DFT results

Within r2SCAN meta-GGA, Sn substituting for Si at the type-A NiSi<sub>2</sub>(111)/Si(111) interface (1.95×10¹⁴/cm²) (remark: an idealized interface; this method failed its lab check) is found to have an electron barrier height of 0.43 eV and a Schottky barrier height for holes of 0.35 eV.
Within r²SCAN+rVV10 with HSE06 band edges, a TiAl(101) coating on rhombohedral trifluoride-type AlF<sub>3</sub>(10−10) is found to have a Schottky barrier height for electrons of 2.95 eV.
Within r²SCAN+rVV10 with HSE06 band edges, a Fe(110) coating on thortveitite-type Y<sub>2</sub>Si<sub>2</sub>O<sub>7</sub>(111) (remark: the interface didn't stay intact) is found to have a Schottky barrier height for electrons of 2.41 eV.
Within r²SCAN+rVV10 with HSE06 band edges, a CuAl<sub>2</sub>(101) (I4/mcm)/MgO(100) (Fm-3m) stack (remark: this method failed a lab check: a barrier's change between two metals on one substrate) is found to have a Schottky barrier height for electrons of 2.65 eV and a Schottky barrier height for holes of 4.05 eV.